Calculated properties

Within DFT (PBEsol), Cu3TaAs2I2 [Cmm2] (biaxial ε∥ = -1.5%, (010) plane) is found to have a cell volume per atom of 23.4 A^3/atom.
SnPtS2Se2 [C2/m] was studied in vdW-DF-C09, where its cell volume per atom equals 21.5 A^3/atom.